Computed values

CCSD(T)//PBE0-D3(BJ) gives the gas-phase reaction Al(CH3)F2 → AlF + CH3F (remark: not checked against measurements) a reaction enthalpy at 298 K of 337.7 kJ/mol.
CCSD(T)//PBE0-D3(BJ) gives the gas-phase reaction InH3 + HF → InH2F + H2 (remark: not checked against measurements) a reaction enthalpy at 298 K of -63.2 kJ/mol.